Simulation summary

NiHf2N2 (P-3m1) | r²SCAN (remark: the magnetic order is undecided) | magnetic moment 0.00 Bohr magnetons per atom
fcc scandium dihydride | r²SCAN | magnetic moment 0.00 Bohr magnetons per atom
(21-31)-oriented HfMoP surface (P-62m) | r2SCAN+rVV10 | surface energy σ 2.84 J m-2
CaIr2Ge2 (I4/mmm), (105) surface | r²SCAN | electron work function 3.68 eV
CaHfN2 (R-3m) | HSE | calculated smallest direct gap 2.33 eV | calculated electronic band gap Eg with SOC included 1.40 eV
MgMnTe2 (P-4m2) | HSE | volume 33.1 Å3/atom
Dion–Jacobson layered perovskite CsSr2Nb3O10 | HSE | magnetic moment 0.00 Bohr magnetons per atom
Pb3O4 (Pbam) | r2SCAN+rVV10 | bulk modulus B 54 GPa
Ag2CdSnSe2S2 (C2) | HSE | calculated band gap 1.00 eV
La3Re2O10 (C2/m) | r²SCAN (remark: the magnetic order is undecided) | maximum local magnetic moment 0.16 μ_B | spontaneous magnetization 0.00 T | energy by which FM order is favored over the best competing order -5 meV per magnetic atom
Ba2SrThTe7 (Imm2) | HSE | ΔHf -1.49 eV atom⁻¹
(131)-oriented TiTa5C6 surface (C2/m) | r²SCAN | electron work function 3.53 eV